| Formula | Symmetry | System | Functional | Remark | γ_surf [J/m²] |
|---|---|---|---|---|---|
| I1 Na1 O3 (20-25) | R3c, #161 | - | r2SCAN | perhaps lowered by a distortion | 0.41 |
| Ca5 Ge2 N6 (10-1) | C2/m, #12 | - | r2SCAN | perhaps lowered by a distortion | 1.02 |
| Au1 Ba2 P1 (001) | I41/amd, #141 | - | r2SCAN+rVV10 | - | 0.51 |
| Sc2InS4 | Fd-3m | (100) surface | r2SCAN | - | 0.41 |
| ordered Mg0.2Cd0.8Cu (110) | P4/mmm, #123 | - | r2SCAN | - | 1.01 |
| C1 Sc1 W1 (211) | F-43m, #216 | - | r2SCAN | - | 2.11 |
| Ag2 Au1 Cr1 S4 (100) | Pbam, #55 | - | r2SCAN | - | 0.40 |
| In2Te | P4/nmm | (111) surface | r2SCAN+rVV10 | - | 0.38 |
| ScV4C4H (001) | I4/m, #87 | - | r2SCAN | - | 1.68 |
| Cd3 Ge3 Mo2 O12 (100) | Ia-3d, #230 | - | r2SCAN+U | - | 1.23 |
| Ba3 Pd2 (01-13) | P-3m1, #164 | - | r2SCAN | - | 0.37 |
| Mo6IrSi | Pm-3 | (100) surface | PBEsol | - | 2.98 |
| Al1 Gd1 Nb2 O6 (133) | C2, #5 | - | r2SCAN | may be polar | 1.62 |
| Nb4SiC3 MAX phase (10-10) | - | - | r2SCAN | - | 1.99 |
| TlTiS2 | P63/mmc | (0001) surface | r2SCAN | - | 0.12 |
| Hf1 O1 Zr1 (30-2) | P21/c, #14 | - | r2SCAN | - | 2.03 |
| Ag3 Ga2 In1 Se6 (106) | I-4, #82 | - | r2SCAN+rVV10 | - | 0.51 |
| PtSnSe | P213 | (111) surface | r2SCAN+rVV10 | may be polar | 1.24 |
| As2 Cd1 Ga1 K1 (100) | Pnma, #62 | - | r2SCAN+rVV10 | - | 0.55 |
| Cr1 Li1 O6 Se2 (11-22) | P3, #143 | - | r2SCAN+U | may be polar | 0.72 |
| F6 Na1 Nb3 O5 (10-12) | P6322, #182 | - | r2SCAN | - | 0.41 |
| Mg5 Pd5 Sb1 (100) | Pmm2, #25 | - | r2SCAN+rVV10 | - | 1.20 |
| Ir2 O12 Rb2 Ti1 W1 (011) | Cm, #8 | - | r2SCAN | - | 0.67 |
| ordered Ga0.75Al0.25N (11-20) | P63mc, #186 | - | r2SCAN | - | 2.04 |
| BaHfSe3 | P63/mmc | (10-10) surface | r2SCAN+U | perhaps lowered by a distortion | 0.44 |
| F6 Sn1 Ti1 (001) | P1, #1 | - | r2SCAN | - | 0.14 |
| Ge1 Te1 (0001) | R-3m, #166 | - | r2SCAN+rVV10 | - | 0.14 |
| ordered K0.5Na0.5O (10-10) | P63/mmc, #194 | - | r2SCAN | - | 0.58 |
| N3 Sc1 Zr2 (001) | I4/mmm, #139 | - | r2SCAN | - | 1.47 |
| Ag1 Cd3 (20-21) | P-6m2, #187 | - | r2SCAN | - | 0.61 |
| cubic Laves phase TaCr2 (211) | - | treated as non-magnetic | LDA | - | 3.77 |
| Al3 Mg1 Si5 (211) | P-43m, #215 | - | r2SCAN | - | 0.76 |